Ta$_{6}$Ga$_{5}$ [P6$_{3}$/mmc, #194], neutral Vac$_\text{Ta}$ (11-fold site), 44-atom host supercell / r2SCAN / density of states within about 0.4 eV of the Fermi level: 0.434 states/eV per atom
Hf$_{3}$Pt$_{4}$Si$_{4}$ [C2/m, #12] / PBEsol / density of states within about 0.4 eV of the Fermi level: 0.313 states/eV per atom
VPt$_{3}$Se$_{8}$ [P2/m, #10], neutral Se$_\text{Pt}$ (site 2 of 3), 24-atom host supercell / rVV10 / density of states within about 0.4 eV of the Fermi level: 0.402 states/eV per atom / spin polarisation near the Fermi level: 37.56 % / net spin moment of the cell: 2.816 μB / largest spin moment on one atom: 1.484 μB
TaPd$_{9}$Zn$_{2}$ [P4/mmm, #123], neutral Vac$_\text{Pd}$ (site 4 of 4), 48-atom host supercell / r2SCAN / density of states within about 0.4 eV of the Fermi level: 0.642 states/eV per atom
hP12-tungsten diboride, Ta$_\text{W}$, 1-in-16 replacement / r²SCAN+rVV10 / density of states within about 0.4 eV of the Fermi level: 0.249 states/eV per atom
PdCu$_{5}$Zn$_{6}$ [Cmmm, #65] / HSE06 / density of states within about 0.4 eV of the Fermi level: 0.232 states/eV per atom
ScCu$_{5}$Sn$_{2}$ [P4/mmm, #123], Y$_\text{Sc}$, 1-in-4 replacement / r2SCAN / density of states within about 0.4 eV of the Fermi level: 0.314 states/eV per atom
MoVSe$_{4}$ [P$\bar{3}$m1, #164], Ga$_\text{V}$, 1-in-6 replacement / r²SCAN+D3(BJ) / density of states within about 0.4 eV of the Fermi level: 0.258 states/eV per atom / spin polarisation near the Fermi level: 30.43 % / net spin moment of the cell: 5.04 μB / largest spin moment on one atom: 1.109 μB
TiMoSi$_{4}$ [C2/m, #12] / r²SCAN-L / density of states within about 0.4 eV of the Fermi level: 0.460 states/eV per atom
Ti$_{8}$SiGeC$_{4}$S$_{2}$ [Imm2, #44] / vdW-DF3-opt2 / density of states within about 0.4 eV of the Fermi level: 0.380 states/eV per atom
Mg6RhIn2 [P31m] / HSE06 (remark: doubtful) / density of states within about 0.4 eV of the Fermi level: 0.321 states/eV per atom
WN [Pm-3m], C substituting for N, 1 in 12 / r2SCAN / density of states within about 0.4 eV of the Fermi level: 0.268 states/eV per atom
Pd$_{9}$Cu$_{2}$Zn [P4/mmm, #123] / HSE06 / density of states within about 0.4 eV of the Fermi level: 0.660 states/eV per atom
Nb3Mo3Al2C4 [P3m1], neutral Nb vacancy (site 1 of 3), 48-atom cell / PBEsol (remark: doubtful: the cells may differ in a second way, such as a distortion that only some of them made, so their differences needn't come from the stated change) / density of states within about 0.4 eV of the Fermi level: 0.483 states/eV per atom
In$_{2}$GaTe$_{2}$Se [C2, #5] / TM / density of states within about 0.4 eV of the Fermi level: 0.390 states/eV per atom
Au3Cu7Ga4 [P-1], neutral Ga vacancy (next to 4 Au and 6 Cu), 28-atom cell / vdW-DF-cx / density of states within about 0.4 eV of the Fermi level: 0.305 states/eV per atom
1T-NbS2 [P-3m1], Au substituting for Nb, 1 in 9 / LDA+SOC / density of states within about 0.4 eV of the Fermi level: 0.508 states/eV per atom
Mo$_{4}$Ni$_{3}$ [Cmmm, #65], Mn$_\text{Mo}$ (15-fold site), 1-in-16 replacement / r²SCAN+rVV10 (remark: doubtful: the cells may be in different spin or electronic states, so their differences needn't come from the stated change) / density of states within about 0.4 eV of the Fermi level: 0.935 states/eV per atom
NiAgIn4 [P4/mmm], neutral Ag vacancy, 24-atom cell / PBEsol / density of states within about 0.4 eV of the Fermi level: 0.441 states/eV per atom
ScZr$_{9}$In$_{2}$ [P4/mmm, #123], neutral Sc$_\text{In}$, 24-atom host supercell / LDA / density of states within about 0.4 eV of the Fermi level: 1.241 states/eV per atom
FrRbO4 [C2/m], F substituting for O (site 1 of 2), 1 in 16 / PBEsol / density of states within about 0.4 eV of the Fermi level: 1.234 states/eV per atom
Ta$_{2}$W$_{3}$ [P4/mmm, #123] / PBEsol / density of states within about 0.4 eV of the Fermi level: 0.572 states/eV per atom
ScTi2Al4 [I4/mmm], neutral Sc interstitial, 28-atom cell / r2SCAN / density of states within about 0.4 eV of the Fermi level: 0.734 states/eV per atom
Nb$_{4}$InC$_{2}$Se [P$\bar{6}$m2, #187] / mBEEF / density of states within about 0.4 eV of the Fermi level: 0.422 states/eV per atom
CoPd8 [I4/mmm] / r²SCAN+rVV10 / density of states within about 0.4 eV of the Fermi level: 1.038 states/eV per atom / spin polarisation near the Fermi level: -30.94 % / largest spin moment on one atom: 2.367 μB
niobium diselenide [P6$_{3}$/mmc, #194], W$_\text{Nb}$ (site 1 of 2), dopant: W, 25% / GFN1-xTB (tight binding) / density of states within about 0.4 eV of the Fermi level: 0.854 states/eV per atom
SrAg$_{2}$GaGe [I4mm, #107], Zn$_\text{Ag}$, 1-in-10 replacement / HSE06 / density of states within about 0.4 eV of the Fermi level: 0.315 states/eV per atom
AgCu$_{8}$In$_{3}$ [P3m1, #156], neutral Vac$_\text{Cu}$ (site 2 of 4), 36-atom host supercell / r²SCAN+D4 / density of states within about 0.4 eV of the Fermi level: 0.304 states/eV per atom
NiSiP2 [P3m1], Sb substituting for Si, 1 in 9 / r²SCAN+rVV10 / density of states within about 0.4 eV of the Fermi level: 0.356 states/eV per atom
La$_{2}$AgZn$_{4}$Ge$_{3}$ [P$\bar{4}$m2, #115], neutral Vac$_\text{Zn}$ (site 3 of 3), 30-atom host supercell / r2SCAN / density of states within about 0.4 eV of the Fermi level: 0.335 states/eV per atom
Zr$_{6}$RhSn [Pm$\bar{3}$, #200], neutral Vac$_\text{Rh}$, 32-atom host supercell / LDA / density of states within about 0.4 eV of the Fermi level: 1.130 states/eV per atom
β-dichromium nitride / rev-vdW-DF2 / density of states within about 0.4 eV of the Fermi level: 1.083 states/eV per atom